C5H13NO (P212121)
functional: r2SCAN+rVV10
energy above hull (E_hull): 81 meV atom⁻¹
energy of cohesion: 4.11 eV per atom
crystal density: 1.16 g/cm^3

La2CP (P1)
functional: DFT-r2SCAN
orbital-resolved DOS at EF for La 5d (eV⁻¹ per La atom): 0.48
orbital-resolved DOS at EF for La 4f (eV⁻¹ per La atom): 0.071
orbital-resolved DOS at EF for C 2p (eV⁻¹ per C atom): 0.18
orbital-resolved DOS at EF for P 3p (eV⁻¹ per P atom): 0.077

Mn3SiC (Cmcm)
functional: DFT-r2SCAN
shear modulus G: 91.2 GPa
elastic modulus (E): 235 GPa
negative ratio of transverse to axial strain: 0.29
crystal density: 6.24 g/cm^3
B: 186 GPa
universal anisotropy: 1.0

MgAg2Ga (P6_3/mmc)
functional: DFT-r2SCAN
orbital-resolved DOS at EF for Ag 4d (eV⁻¹ per Ag atom): 0.044
orbital-resolved DOS at EF for Ga 4s (eV⁻¹ per Ga atom): 0.063
orbital-resolved DOS at EF for Ga 4p (eV⁻¹ per Ga atom): 0.52